{"compound": "MnPt3O8", "system": "Sb substituting for Pt in a sheet, substitution level 1/9", "method": "HISS", "net spin moment of the cell [μB]": 10}
{"compound": "hexagonal Co3Ni2Ag", "space_group": "P-6m2, no. 187", "method": "EAM (force field)", "lowest optical phonon at the zone centre (negative if imaginary) [cm⁻¹]": 45.51}